Simulation summary

cubic AgCr4GaS8 (F-43m) by DFT-r2SCAN → cell volume per atom 18.4 Å³/atom
rhombohedral FOSm (R-3m) by DFT-r2SCAN → ε∞ 3.34, ionic dielectric constant ε_ion 9.03, refractive index 1.83, double refraction 0.070, R (below Eg) 0.086, electronic part of the polarisability (αel) 4.45 Å³ per formula unit [observed: FOSm (phase not stated): refractive index 1.82 (at 589 nm)]
hexagonal HSeY (P-6m2), electrons by r2SCAN with spin–orbit coupling → S (900 K, doping 1e+18 cm⁻³) -535 μV K⁻¹, S (900 K, doping 1e+19 cm⁻³) -343 μV K⁻¹, S (900 K, doping 1e+20 cm⁻³) -196 μV K⁻¹, S (900 K, doping 1e+21 cm⁻³) -136 μV K⁻¹
Bi2GeS4 (Pnma) by r2SCAN+rVV10 → maximum phonon frequency 316 1/cm, average phonon frequency ⟨ω⟩ 153 1/cm, Debye temperature from the mean phonon frequency 294 K, width of the largest phonon bandgap 0 1/cm, energy of zero-point lattice vibrations 28.5 meV/atom, cV(298 K) 0.266 J/(g K)